Relaxed structures from a DFT study of interstitial Li at the Ga core of the 30° Shockley partial in GaP (F-43m)

They can include metastable forms and reference structures, such as a clean host or a free molecule. Learned potentials proposed many of the starting structures, and made any amorphous part.

The defect in the dipole's cell (Ga288LiP288, charge +3), relaxed in r2SCAN:
577
Lattice="20.6184 -18.908 0.9328 19.5518 18.908 -0.8187 0 0 15.4207" pbc="T T T"
P 12.015 9.036 -0.343
Ga 27.62 9.832 -0.27
P 16.532 5.895 -0.173
Ga 25.431 6.685 -0.189
P 18.738 9.034 -0.158
P 25.41 9.036 -0.196
Ga 14.26 9.808 -0.227
Ga 20.964 9.817 -0.15
P 14.288 12.182 -0.207
P 21.07 2.744 -0.057
Ga 16.596 3.538 -0.106
Ga 23.277 3.538 -0.08
P 23.221 5.892 -0.136
Ga 18.761 6.675 -0.141
P 20.968 12.176 -0.121
Ga 16.532 12.961 -0.132
Ga 23.189 12.961 -0.146
P 16.592 15.329 -0.051
P 23.21 15.319 -0.076
Ga 18.84 16.132 -0.025
P 12.472 -0.443 0.142
P 18.975 -0.398 0.073
Ga 14.627 0.395 0.056
Ga 21.188 0.388 0.063
Ga 12.494 -2.807 0.277
Ga 25.825 -2.755 0.257
P 28.169 -6.677 0.393
Ga 10.316 -6.054 0.45
P 30.428 -3.453 0.384
Ga 30.411 -5.879 0.474
P 10.347 -3.742 0.456
P 8.071 -6.738 0.573
Ga 5.863 -2.79 0.686
Ga 32.744 -2.839 0.825
P 5.904 -0.414 0.82
Ga 3.757 0.424 0.924
P 32.945 -0.413 1.093
P 39.629 -0.406 1.058
Ga 37.436 0.411 1.11
P 4.059 2.771 1.151
Ga 6.331 3.537 1.218
P 6.385 5.9 1.319
Ga 33.227 3.66 1.399
P 33.215 5.988 1.461
Ga 8.639 6.649 1.502
P 9.212 -0.602 1.614
Ga 30.981 0.675 1.595
P 10.986 2.694 1.625
P 30.999 2.944 1.609
Ga 28.757 6.732 1.623
P 28.748 9.073 1.639
Ga 10.892 9.836 1.56
Ga 13.213 3.525 1.735
P 13.161 5.887 1.66
P 26.558 5.915 1.734
Ga 15.399 6.671 1.739
P 15.385 9.036 1.715
Ga 24.295 9.817 1.739
P 17.723 2.747 1.845
Ga 26.588 3.566 1.78
P 19.882 5.89 1.796
Ga 22.101 6.676 1.789
P 22.077 9.032 1.774
Ga 17.621 9.815 1.767
P 17.637 12.18 1.797
P 24.294 12.172 1.764
Ga 19.87 12.967 1.817
P 24.401 2.749 1.854
Ga 19.942 3.533 1.857
P 19.918 15.329 1.894
Ga 22.148 16.13 1.879
P 15.653 -0.4 2.036
P 22.341 -0.402 1.993
P 28.994 -0.379 2
Ga 11.305 0.371 1.995
Ga 17.862 0.393 1.997
Ga 24.546 0.397 1.972
P 18.016 -16.133 2.108
Ga 20.25 -15.336 2.081
P 20.239 -3.54 2.114
Ga 15.78 -2.757 2.135
Ga 22.459 -2.76 2.122
P 20.301 -12.977 2.159
Ga 15.888 -12.157 2.21
Ga 22.537 -12.194 2.173
P 15.875 -9.811 2.24
P 22.555 -9.831 2.202
Ga 24.792 -9.055 2.249
Ga 18.099 -9.033 2.2
P 18.072 -6.678 2.187
P 24.786 -6.687 2.225
Ga 20.296 -5.898 2.175
P 13.575 -3.559 2.222
P 26.996 -3.532 2.214
Ga 13.615 -5.916 2.261
Ga 27.022 -5.908 2.299
Ga 9.19 -2.889 2.307
Ga 29.236 -2.749 2.275
P 29.277 -9.874 2.396
Ga 11.42 -9.064 2.368
P 11.406 -6.72 2.397
P 31.528 -6.679 2.446
Ga 6.956 -5.957 2.511
Ga 33.785 -5.953 2.648
P 6.974 -3.608 2.56
Ga 7.212 0.389 2.627
P 33.847 -3.572 2.753
Ga 36.111 -2.781 2.814
P 2.728 -0.409 2.856
Ga 0.536 0.407 2.909
P 36.264 -0.406 3.004
Ga 34.106 0.475 3.097
P 7.499 2.706 3.133
P 34.253 2.817 3.311
Ga 32.107 6.737 3.418
Ga 9.78 3.437 3.479
P 9.774 5.828 3.461
P 29.877 5.992 3.544
P 12.014 9.035 3.513
Ga 29.84 3.67 3.562
Ga 12.012 6.651 3.563
Ga 14.257 9.812 3.631
Ga 27.629 9.842 3.577
P 14.351 2.74 3.704
P 27.695 2.789 3.723
P 16.527 5.887 3.683
P 23.225 5.896 3.715
Ga 18.758 6.671 3.716
Ga 25.433 6.695 3.665
P 18.739 9.032 3.697
P 25.415 9.046 3.656
Ga 20.967 9.819 3.705
P 14.279 12.186 3.655
P 20.979 12.181 3.733
Ga 16.524 12.964 3.723
Ga 23.204 12.971 3.708
P 21.072 2.745 3.794
Ga 16.586 3.527 3.752
Ga 23.276 3.541 3.773
P 16.575 15.332 3.807
P 23.256 15.334 3.776
Ga 18.82 16.13 3.831
P 19.007 -0.402 3.917
P 25.655 -0.406 3.932
Ga 14.476 0.39 3.934
Ga 21.208 0.391 3.902
Ga 27.822 0.451 3.897
P 21.335 -16.136 4.003
Ga 23.578 -15.341 4.018
Ga 19.115 -2.758 4.031
P 12.233 -0.418 4.039
Ga 16.94 -15.319 4.053
P 16.969 -12.965 4.126
P 23.642 -12.981 4.104
Ga 19.199 -12.182 4.095
P 19.205 -9.824 4.125
Ga 21.435 -9.044 4.126
P 21.417 -6.684 4.111
Ga 16.956 -5.902 4.116
Ga 23.648 -5.91 4.139
P 16.903 -3.546 4.058
P 23.599 -3.546 4.069
Ga 12.441 -2.77 4.136
Ga 25.827 -2.766 4.11
Ga 25.886 -12.208 4.17
P 25.914 -9.84 4.19
Ga 14.764 -9.042 4.18
P 14.74 -6.692 4.173
P 12.548 -9.838 4.263
Ga 28.156 -9.067 4.298
P 28.165 -6.683 4.252
Ga 10.261 -5.896 4.313
Ga 30.404 -5.883 4.347
P 10.222 -3.508 4.325
P 30.423 -3.482 4.268
P 8.062 -6.716 4.425
Ga 5.936 -2.79 4.534
P 6.183 -0.423 4.63
Ga 32.688 -2.773 4.658
Ga 3.938 0.396 4.746
P 39.555 -0.406 4.911
P 32.928 -0.394 4.97
Ga 37.362 0.414 4.973
P 4.09 2.758 4.997
Ga 6.35 3.526 5.058
P 6.394 5.893 5.163
Ga 33.21 3.652 5.282
P 33.209 5.982 5.333
Ga 8.644 6.649 5.35
Ga 10.893 9.838 5.417
Ga 30.951 0.653 5.46
P 10.944 2.669 5.505
P 30.981 2.933 5.479
P 13.15 5.871 5.519
Ga 28.747 6.745 5.489
P 28.744 9.082 5.489
Ga 13.194 3.501 5.599
P 19.884 5.889 5.65
P 26.549 5.922 5.589
Ga 15.392 6.661 5.594
Ga 22.102 6.674 5.643
P 15.383 9.028 5.567
P 22.076 9.029 5.629
Ga 17.619 9.812 5.62
Ga 24.294 9.813 5.595
P 17.638 12.178 5.646
P 24.289 12.165 5.625
P 17.729 2.746 5.696
P 24.387 2.75 5.709
Ga 19.947 3.532 5.71
Ga 26.57 3.575 5.653
Ga 19.871 12.967 5.666
P 19.923 15.33 5.736
Ga 22.153 16.136 5.717
P 15.675 -0.405 5.833
Ga 17.878 0.392 5.819
Ga 24.501 0.395 5.834
Ga 20.236 -15.335 5.939
P 22.308 -0.407 5.851
P 28.966 -0.394 5.856
P 17.999 -16.134 5.969
P 20.294 -12.977 6.016
Ga 22.528 -12.191 6.03
P 18.068 -6.681 6.047
Ga 20.292 -5.902 6.033
P 13.577 -3.564 6.043
P 20.234 -3.544 5.972
Ga 15.781 -2.761 5.974
Ga 22.453 -2.764 5.977
Ga 11.178 0.362 6.045
Ga 15.882 -12.161 6.073
P 15.872 -9.813 6.102
P 22.55 -9.83 6.058
Ga 24.787 -9.057 6.106
Ga 18.096 -9.036 6.059
P 24.78 -6.69 6.082
Ga 13.619 -5.92 6.101
P 26.982 -3.539 6.074
Ga 29.221 -2.762 6.14
P 29.279 -9.875 6.248
Ga 11.419 -9.068 6.191
P 11.409 -6.725 6.188
Ga 27.016 -5.913 6.156
P 31.529 -6.683 6.307
Ga 6.95 -5.969 6.377
Ga 9.159 -2.887 6.375
Ga 33.776 -5.922 6.504
P 6.95 -3.624 6.453
P 33.818 -3.542 6.591
P 2.751 -0.401 6.641
Ga 36.086 -2.774 6.672
Ga 0.548 0.407 6.708
Ga 7.083 0.406 6.681
P 36.231 -0.402 6.882
Ga 34.045 0.451 7
P 7.462 2.734 7.01
P 9.156 -0.596 7.06
P 34.239 2.802 7.183
Ga 9.758 3.457 7.348
P 9.766 5.841 7.318
Ga 32.09 6.754 7.283
Ga 29.839 3.662 7.442
P 29.866 5.993 7.398
Ga 12.01 6.654 7.418
P 12.015 9.035 7.368
Ga 27.618 9.834 7.433
P 16.534 5.894 7.537
Ga 25.428 6.687 7.528
P 25.409 9.037 7.514
Ga 14.259 9.813 7.48
P 14.285 12.187 7.497
P 14.374 2.74 7.558
P 27.686 2.786 7.571
Ga 16.598 3.537 7.604
Ga 23.273 3.537 7.636
P 23.22 5.891 7.573
Ga 18.762 6.674 7.57
P 18.739 9.033 7.551
Ga 20.965 9.816 7.56
P 20.968 12.175 7.588
Ga 16.53 12.964 7.573
Ga 23.189 12.96 7.563
P 16.589 15.331 7.647
P 23.211 15.319 7.632
Ga 27.784 0.442 7.73
P 21.067 2.742 7.653
Ga 18.835 16.133 7.678
P 21.339 -16.139 7.847
P 18.972 -0.399 7.78
P 25.618 -0.406 7.769
Ga 14.63 0.395 7.767
Ga 21.184 0.387 7.767
Ga 16.919 -15.326 7.916
Ga 23.584 -15.345 7.86
P 23.644 -12.985 7.95
P 23.588 -3.551 7.924
P 16.887 -3.541 7.915
Ga 19.102 -2.756 7.886
P 12.474 -0.443 7.852
P 16.965 -12.971 7.985
Ga 19.193 -12.186 7.953
Ga 25.89 -12.218 8.018
P 19.203 -9.829 7.981
P 25.914 -9.847 8.043
Ga 14.753 -9.035 8.038
Ga 21.432 -9.048 7.983
P 14.726 -6.683 8.031
P 21.414 -6.689 7.966
Ga 16.946 -5.898 7.973
Ga 23.642 -5.913 7.993
Ga 12.495 -2.807 7.988
Ga 25.809 -2.762 7.962
P 12.528 -9.808 8.121
P 28.164 -6.687 8.108
P 30.424 -3.478 8.126
Ga 28.156 -9.071 8.152
Ga 10.316 -6.054 8.159
Ga 30.402 -5.874 8.201
P 10.347 -3.742 8.165
P 8.071 -6.736 8.278
Ga 5.864 -2.791 8.395
Ga 32.688 -2.719 8.514
P 5.903 -0.414 8.527
Ga 3.756 0.423 8.628
P 39.619 -0.404 8.749
Ga 37.42 0.407 8.8
P 32.847 -0.356 8.885
P 4.059 2.77 8.86
Ga 6.331 3.537 8.927
P 6.385 5.899 9.029
Ga 33.165 3.632 9.142
P 33.204 5.97 9.183
Ga 8.639 6.648 9.212
P 9.212 -0.602 9.324
P 10.986 2.693 9.336
P 30.951 2.912 9.326
Ga 28.743 6.759 9.338
P 28.742 9.094 9.347
Ga 10.893 9.836 9.272
Ga 13.214 3.524 9.445
P 13.162 5.887 9.37
P 26.553 5.916 9.448
Ga 15.4 6.671 9.448
P 15.386 9.036 9.421
Ga 26.59 3.562 9.517
P 19.883 5.889 9.507
Ga 22.103 6.675 9.501
P 22.078 9.032 9.485
Ga 17.622 9.816 9.475
Ga 24.296 9.818 9.451
P 17.638 12.18 9.502
P 24.293 12.172 9.475
Ga 19.87 12.967 9.524
P 28.881 -0.4 9.633
P 17.725 2.746 9.557
P 24.397 2.75 9.57
Ga 19.944 3.532 9.57
P 19.917 15.33 9.598
Ga 22.147 16.13 9.586
P 15.656 -0.399 9.747
P 22.316 -0.406 9.707
Ga 11.305 0.371 9.706
Ga 17.867 0.393 9.71
Ga 24.512 0.396 9.69
P 18.01 -16.139 9.816
Ga 20.241 -15.339 9.789
P 20.23 -3.545 9.823
Ga 15.781 -2.756 9.845
Ga 22.447 -2.763 9.829
P 20.298 -12.981 9.869
Ga 15.872 -12.166 9.926
Ga 22.532 -12.199 9.883
P 22.55 -9.837 9.913
Ga 18.094 -9.037 9.911
P 18.068 -6.682 9.898
P 24.774 -6.697 9.935
Ga 20.29 -5.903 9.885
P 13.576 -3.557 9.932
P 26.965 -3.549 9.923
Ga 30.926 0.644 9.876
P 15.871 -9.817 9.952
Ga 24.785 -9.062 9.959
Ga 13.615 -5.914 9.972
Ga 27.007 -5.917 10.006
Ga 9.19 -2.889 10.017
Ga 29.187 -2.732 9.961
P 29.279 -9.876 10.105
Ga 11.419 -9.059 10.082
P 11.406 -6.716 10.108
P 31.534 -6.684 10.156
Ga 6.956 -5.959 10.22
Ga 33.786 -5.937 10.348
P 6.973 -3.609 10.27
Ga 7.21 0.388 10.337
P 33.85 -3.563 10.409
Ga 36.117 -2.782 10.517
P 2.728 -0.409 10.559
Ga 0.535 0.407 10.605
P 36.328 -0.419 10.716
Ga 34.153 0.391 10.761
P 7.499 2.706 10.843
P 34.25 2.765 11.018
Ga 32.099 6.745 11.129
Ga 9.78 3.436 11.189
P 9.774 5.828 11.171
P 12.016 9.032 11.223
Ga 29.878 3.727 11.266
P 29.861 6.039 11.254
Ga 12.012 6.65 11.273
Ga 14.259 9.81 11.337
Ga 27.627 9.847 11.293
P 14.351 2.74 11.415
P 27.731 2.773 11.429
P 16.527 5.888 11.393
P 23.226 5.895 11.43
Ga 18.758 6.672 11.426
Ga 25.436 6.695 11.38
P 18.739 9.033 11.407
P 25.415 9.047 11.37
Ga 20.967 9.82 11.415
P 14.285 12.183 11.352
P 20.978 12.182 11.443
Ga 16.528 12.959 11.432
Ga 23.204 12.972 11.419
P 21.074 2.745 11.509
Ga 16.587 3.528 11.463
Ga 23.28 3.54 11.49
P 16.582 15.325 11.511
P 23.253 15.336 11.486
Ga 18.825 16.128 11.539
P 19.009 -0.401 11.634
P 25.62 -0.404 11.648
Ga 14.478 0.39 11.645
Ga 21.21 0.391 11.626
Ga 27.799 0.403 11.557
P 21.335 -16.137 11.709
Ga 23.577 -15.341 11.726
Ga 19.116 -2.757 11.744
P 12.234 -0.417 11.75
Ga 16.915 -15.333 11.76
P 16.966 -12.975 11.834
P 23.642 -12.982 11.813
Ga 19.193 -12.188 11.804
P 19.202 -9.829 11.835
Ga 21.431 -9.049 11.837
P 21.411 -6.689 11.821
Ga 16.957 -5.9 11.827
Ga 23.64 -5.915 11.847
P 23.58 -3.553 11.779
P 16.904 -3.545 11.77
Ga 12.442 -2.769 11.847
Ga 25.796 -2.76 11.804
Ga 25.886 -12.208 11.879
P 25.915 -9.839 11.899
Ga 14.765 -9.038 11.891
P 14.742 -6.689 11.884
P 12.55 -9.83 11.975
Ga 28.159 -9.065 12.006
P 28.169 -6.679 11.956
Ga 10.26 -5.893 12.024
Ga 30.409 -5.866 12.044
P 10.222 -3.506 12.036
P 30.44 -3.461 11.951
P 8.061 -6.712 12.138
Ga 5.935 -2.791 12.245
Ga 32.751 -2.78 12.328
P 6.179 -0.424 12.34
Ga 31.012 0.684 12.357
Ga 3.934 0.396 12.455
P 39.589 -0.41 12.622
P 33.059 -0.414 12.729
Ga 37.408 0.411 12.672
P 4.088 2.758 12.706
Ga 6.349 3.526 12.768
P 6.394 5.894 12.873
Ga 33.197 3.64 12.963
P 33.217 5.975 13.032
P 31 2.892 13.137
Ga 8.644 6.649 13.06
Ga 10.894 9.837 13.124
P 10.943 2.669 13.216
P 13.15 5.87 13.23
Ga 28.747 6.755 13.201
P 28.743 9.09 13.209
Ga 13.193 3.501 13.31
Ga 26.596 3.56 13.337
P 26.556 5.914 13.301
Ga 15.392 6.661 13.304
P 15.382 9.029 13.277
P 22.076 9.031 13.34
Ga 17.62 9.811 13.331
Ga 24.294 9.814 13.306
P 24.288 12.167 13.336
P 17.729 2.747 13.408
P 24.403 2.751 13.425
Ga 19.946 3.533 13.422
P 19.884 5.89 13.361
Ga 22.103 6.675 13.354
P 17.638 12.177 13.358
Ga 19.871 12.967 13.378
P 19.922 15.331 13.449
Ga 22.153 16.136 13.43
P 15.675 -0.404 13.545
P 29.09 -0.348 13.492
Ga 17.878 0.393 13.533
Ga 20.238 -15.334 13.645
P 22.321 -0.404 13.578
Ga 24.519 0.397 13.56
P 18.007 -16.134 13.67
P 20.297 -12.977 13.724
Ga 22.53 -12.19 13.739
Ga 20.293 -5.9 13.744
P 20.235 -3.542 13.686
Ga 15.782 -2.76 13.685
Ga 22.454 -2.76 13.691
Ga 15.883 -12.161 13.776
P 15.875 -9.813 13.81
P 22.551 -9.829 13.768
Ga 24.788 -9.056 13.815
Ga 18.098 -9.034 13.769
P 18.07 -6.679 13.758
P 24.781 -6.69 13.79
Ga 13.619 -5.918 13.811
P 13.578 -3.563 13.754
P 26.953 -3.544 13.77
Ga 29.154 -2.736 13.76
Ga 11.177 0.362 13.755
Ga 11.42 -9.063 13.9
P 11.409 -6.721 13.899
Ga 27.017 -5.918 13.857
P 29.28 -9.874 13.957
P 31.536 -6.681 14.004
Ga 6.95 -5.969 14.091
Ga 9.158 -2.886 14.085
Ga 33.79 -5.949 14.208
P 6.949 -3.624 14.165
P 33.848 -3.572 14.286
Ga 36.114 -2.782 14.382
P 2.756 -0.401 14.358
Ga 0.555 0.408 14.427
Ga 7.08 0.406 14.392
Li 31.344 -1.115 14.503
P 36.32 -0.415 14.6
Ga 34.168 0.456 14.644
P 7.461 2.734 14.72
P 9.155 -0.596 14.771
P 34.262 2.803 14.868
P 9.765 5.841 15.029
Ga 32.099 6.756 14.972
Ga 9.757 3.457 15.058
Ga 29.875 3.638 15.068
P 29.883 5.976 15.101
Ga 12.009 6.654 15.129
P 14.373 2.74 15.268
P 27.718 2.785 15.277
Ga 27.888 0.444 15.387
P 25.698 -0.398 15.487
P 21.341 -16.137 15.558
Ga 16.938 -15.321 15.617
Ga 23.586 -15.343 15.571
P 16.889 -3.539 15.627
P 23.602 -3.543 15.636
Ga 19.105 -2.754 15.599
P 16.973 -12.967 15.69
P 23.646 -12.983 15.66
Ga 19.201 -12.182 15.661
Ga 25.892 -12.215 15.729
P 19.209 -9.824 15.691
Ga 14.756 -9.034 15.745
Ga 21.437 -9.043 15.693
P 14.728 -6.682 15.741
P 21.421 -6.683 15.677
Ga 16.948 -5.896 15.683
Ga 23.651 -5.907 15.704
P 12.531 -9.807 15.828
P 25.918 -9.842 15.753
Ga 28.161 -9.067 15.861
